DFT results

r2SCAN+D3(BJ)-ATM gives a neutral Zn vacancy (6-fold site) in SrZn2In (R3m) (32-atom cell, μi = μi(pure element)) a defect formation enthalpy ΔHf of 0.93 eV.

optB88-vdW gives a Sc dopant on a Nb site in 2H-niobium(IV) selenide (P63/mmc) (doped with 25% scandium) a density of electronic states g(E) within roughly 0.4 eV on either side of the Fermi level of 0.784 states/eV per atom.

DFT-HSE06 gives As substituting for Si in Pt5AgSi (P4/mmm) (1 in 4) (remark: doubtful: it includes the strain energy of another functional's geometry) a substitution energy of 1.31 eV.

DFT-PBEsol predicts that Mn4RuCo3 (Pmmm) has a density of electronic states g(E) within roughly 0.4 eV on either side of the Fermi level of 0.904 states/eV per atom, a degree of spin polarisation around EF of 70.47 % and a largest single-site spin moment (m_max) of 2.744 Bohr magnetons.

optB88-vdW gives the neutral H interstitial in SnPtSSe3 (P3m1) (24-atom cell, μi = μi(pure element)) (remark: doubtful: it includes the strain energy of another functional's geometry) a defect formation enthalpy ΔHf of 0.57 eV.

DFT-PBEsol gives Cs2ThI6 (P-3m1) (remark: doubtful) a me* of 1.48 m_0.

PET-OMAD-S (machine-learned potential) gives Ga2Sn2Bi (100) (P4/mbm) (film 8.6 angstroms in thickness) a surface energy γ of 0.44 J/m^2.

r2SCAN+D3(BJ)-ATM gives Ga6P5As (C2) a direction-averaged hole mass mh (harmonic mean) of 0.215 m_0.